Calculated properties

α-cristobalite SiO<sub>2</sub>(101) slab bearing 4.9 single silanols (≡Si-OH) per square nanometer of surface, band of the Si-O stretch of O bonded to Si and Sn (mixed with the Sn-O stretch of O bonded to Si and Sn; one mode per cell) at the reacting site before the step Sn-O-H* + HfCl4 → Sn-O-HfCl3* + HCl (earlier: SnCl4 binds at O-H and loses Cl as HCl, then H2O replaces the grafted group's Cl with OH, releasing HCl (three times)), 1.6 nm² cell by GGA-PBEsol → average bond length for the stretching mode 1.617 Å